At the DFT-HSE06 level, a Si dangling bond (backed by three O) with added F near the interface of SiO2 on Si(001) (model 3) (in the amorphous SiO2, 3.6 Å away from interface 2) (remark: one site in one model) shows a net spin moment (charge state 0) of 0.00 μB, a length of the F atom's shortest bond, to Si (charge state 0) of 1.576 Å and an intrinsic atomic orbital (IAO) charge of the F atom (charge state 0) of -0.55 e.

At the DFT-HSE06 level, V_O with 2 N substituting for 2 adjacent O, near the amorphous HfO2/amorphous In2O3 interface (in the amorphous In2O3, 1.3 Å away from interface 1) (remark: one site in one model) shows a net spin moment (charge state +3) of 1 μB and a largest Hirshfeld spin of one atom, on N (charge state +3) of 0.54 μB.